DFT results

Task: estimate the LDA result for RbKMgSnTe4 (I222).
Answer: theoretical E_g 0.79 eV